Simulation summary

With r²SCAN, we obtain for Ba2PmSbO6 [#225] a mean Bader basin volume (Ba) of 23.7 Å³, a mean Bader basin volume (Pm) of 14.9 Å³, a mean Bader basin volume (Sb) of 8.7 Å³ and a mean Bader basin volume (O) of 14.4 Å³.

With r²SCAN, we obtain for Nd3BeCrS7 [#173] a bulk over shear modulus of 1.66, a longitudinal sound speed of 4.89 km/s, a transverse sound speed of 2.83 km/s, a mean sound speed of 3.14 km/s, a Debye temperature of 336 K and a minimum lattice thermal conductivity of 0.76 W/(m K).